First-principles data

crystal & symmetry & system & theory & remark & computed band gap [eV] & measured \\
\hline
InGa$_{2}$As$_{2}$Sb & No. 119 & - & HSE12 & - & 0.67 & - \\
Zr2GaN & R3m & (11-20) surface, 9.7 Å film & DFT-HSE06 & - & 0.00 & - \\
Fe$_{8}$Ir & No. 139 & - & DFT-PBEsol & - & 0.00 & - \\
RbSnCl$_{2}$I(1 1 0) surface & No. 2 & 4.6 Å thick layer & DFT-HSE06 & - & 4.55 & - \\
ordered In$_{0.5}$Al$_{0.5}$P$_{0.5}$Sb$_{0.5}$(0 1 0) surface & No. 9 & 8.5 Å thick layer & GW (G0W0@r2SCAN) & - & 2.05 & - \\
CaRu$_{2}$C$_{2}$ & No. 139 & - & DFT-HSE06 & - & 0.00 & - \\
Fe$_{2}$CoPt$_{3}$(0 1 0) surface & No. 65 & 5.7 Å thick layer & PBEsol+DMFT & - & 0.00 & - \\
Rb$_{2}$KCu$_{3}$AsP & No. 160 & - & DFT-PBEsol & - & 1.32 & - \\
TaNi7As2 & I4/mmm & (100) surface, 3.7 Å film & DFT-HSE06 & - & 0.00 & - \\
In$_{3}$BiSb$_{2}$S$_{6}$ & No. 8 & - & DFT-HSE06 & - & 0.93 & - \\
HfZrMoZn(1 1 0) surface & No. 99 & 11.9 Å thick layer & r2SCAN-L & - & 0.00 & - \\
La8Al2Sb2Se3S & C2/m & - & HSE12s & - & 0.00 & - \\
Cd2SnO4 & C2/m & (010) surface, 8.2 Å film & HISS+SOC & - & 2.96 & - \\
Hf$_{4}$FeSi(1 0 1) surface & No. 124 & 8.2 Å thick layer & GAM & - & 0.00 & - \\
Gd2S3-type scandium sesquioxide & - & - & DFT-HSE06 & - & 4.04 & Sc2O3 (Ia-3): band gap = 6.0 eV (approximate) \\
Cu$_{2}$P & - & (111)-oriented slab, film thickness ~12 Å & HLE17 & - & 0.00 & - \\
TeS & No. 5 & - & rVV10 & doubtful: it relaxed to a cell whose proportions differ from the given one's by over 8% & 0.53 & - \\
HgTlInPbBr$_{4}$ & No. 8 & - & GW (G0W0@HSE06) & - & 2.57 & - \\
SrPtAgGa$_{2}$(1 0 0) surface & No. 129 & 6.6 Å thick layer & HSE12s & - & 0.00 & - \\
CaRhSb2 & P4/nmm & (100) surface, 10.8 Å film & DFT-r2SCAN & - & 0.00 & - \\
Zn$_{2}$CdS$_{3}$(1 1 0) surface & No. 36 & 11.7 Å thick layer & DFT-r2SCAN & - & 2.61 & - \\
titanium orthosilicate(1 0 0) surface & No. 113 & 8.7 Å thick layer & DFT-HSE06 & - & 3.90 & - \\
Ti$_{2}$Fe(0 0 1) surface & No. 139 & 9.4 Å thick layer & r2SCAN+rVV10 & doubtful & 0.00 & - \\
RbK2V3Cl18 & Imm2 & - & HSE12 & - & 2.24 & - \\